- Ni1 Ti2 [Fm-3m, cubic]: DFT-PBEsol DOS within ~0.2 eV of E_F 1.792 states/eV per atom, mean Fermi velocity ⟨v_F⟩ 2.181 10⁵ m/s, Drude plasma energy ħω_p averaged over directions 4.388 eV, bulk resistivity × MFP, directional mean 7.137 10⁻¹⁶ Ω m²
- HfZrNbN3 [P3m1]: DFT-r2SCAN DOS within ~0.4 eV of E_F 0.371 states/eV per atom
- Ba1 Hf2 O6 Sr1 [P4/mmm, tetragonal], -0.5% uniaxial strain along [001]: SCAN (remark: doubtful) hole effective mass m_h* harmonically averaged over directions 1.253 m_e
- Ge1 Pd2 Sn1 [Pmn21, orthorhombic], -1% uniaxial strain along [100]: DFT-r2SCAN lattice constant a 3.593 Å, b 6.189 Å, unit cell dimension c 6.388 Å, density 9.450 g/cm3, average nearest-neighbour interatomic distance 2.580 Å, shortest Sn–neighbor distance in the first coordination shell 2.682 Å
- Co1 Cs2 F6 Na1 [Fm-3m, cubic]: DFT-PBEsol DOS within ~0.2 eV of E_F 0.754 states/eV per atom, spin polarization around the Fermi energy -100 %, maximum atom-resolved spin moment 3.079 μB
- Cs3SbAsCl9 [P3m1]: PBE+D3(BJ) formation energy -1.69 eV/atom
- Hf1 O4 Zr1 [Cmmm, orthorhombic]: GW (G0W0 from PBE) calculated E_g^dir 5.321 eV
- Pt3 Se4 Te2, isolated sheet, +1% biaxial strain in its plane: AM05 (remark: doubtful) work function Φ 4.76 eV